Simulation summary

Compound & Theory & Remark & Result \\
\hline
face-centered cubic Pb(111)/scheelite ZrGeO4(112) stack, fit 2 & r2SCAN+rVV10 with HSE06 band edges & this method failed a lab check: a barrier's change between two metals on one substrate & Ec − EF at the interface 2.58 eV; EF − Ev at the interface 3.24 eV \\
pyrite-type PdAs2 & r2SCAN meta-GGA & - & magnetization M 0.00 μB per atom \\
fcc Cu(100)/cubic SrN2O6(100) stack & r2SCAN+rVV10 & this method failed a lab check: work of separation & work of separation W_sep 0.391 J/m² \\
trigonal HfSe2(0001)/rhombohedral YOF(0001) & r2SCAN+rVV10 with HSE06 band edges & - & VBM of HfSe2 relative to YOF 1.17 eV; CBM of HfSe2 relative to YOF -4.49 eV \\
Rh(111) in contact with KBr(001) & r2SCAN+rVV10 with HSE06 band edges & - & Ec − EF at the interface 2.24 eV \\
α-SrTa2O6(001)/tetragonal CuInS2(110) & r2SCAN+rVV10 with HSE06 band edges & - & VBM of SrTa2O6 relative to CuInS2 -3.30 eV; CBM of SrTa2O6 relative to CuInS2 0.317 eV \\
Ag(111) in contact with baddeleyite-type HfO2(−111) & r2SCAN+rVV10 with HSE06 band edges & - & Ec − EF at the interface 1.86 eV \\
AlGaSb2(001)–Ta interface & r2SCAN meta-GGA & - & energy per unit interface area 0.772 J/m² \\